Calculated properties

MgHg2Cd2Te5 (space group I-4m2), (001) surface | r2SCAN+rVV10 | surface energy per unit area 0.23 J m-2
Bi12CuIn3O28 (201) (space group C2, no. 5) | r2SCAN meta-GGA | surface energy per unit area 0.58 J m-2
SnTe5 (space group P2/m), (100) surface | r2SCAN+rVV10 | surface energy per unit area 0.34 J m-2
GdPdIn (space group P-62m), (20-21) surface | r2SCAN meta-GGA | surface energy per unit area 1.16 J m-2
Ca4RuN4 (221) (space group P-1, no. 2) | r2SCAN meta-GGA | surface energy per unit area 0.79 J m-2
Zr2CoCuSn2 (10-13) (space group P3m1, no. 156) | r2SCAN meta-GGA | surface energy per unit area 1.68 J m-2
MoCoP2 (10-10) (space group P63/mmc, no. 194), no spin | r2SCAN meta-GGA | surface energy per unit area 2.12 J m-2
Hf4ZrC4 (space group C2/m), (001) surface | r2SCAN meta-GGA | surface energy per unit area 2.28 J m-2
SbTe5 (102) (space group P2/m, no. 10) | r2SCAN+rVV10 (remark: perhaps lowered by a distortion) | surface energy per unit area 0.33 J m-2
LaTaSi3 (space group P63/mmc), (21-30) surface | r2SCAN meta-GGA | surface energy per unit area 1.49 J m-2
Sc2Au (112) (space group Pnma, no. 62) | DFT (PBEsol) | surface energy per unit area 1.51 J m-2
SrMg2Cl6 (2-1-12) (space group P-31m, no. 162) | r2SCAN+rVV10 | surface energy per unit area 0.40 J m-2
HfZr15O32 (111) (space group P1, no. 1) | r2SCAN meta-GGA | surface energy per unit area 1.18 J m-2
TiTc2Sb (311) (space group Fm-3m, no. 225) | r2SCAN+rVV10 | surface energy per unit area 2.35 J m-2
La3CuSiS7 (10-10) (space group P63, no. 173) | r2SCAN meta-GGA | surface energy per unit area 0.66 J m-2
tetragonal barium tungstate (101) | r2SCAN+rVV10 | surface energy per unit area 0.68 J m-2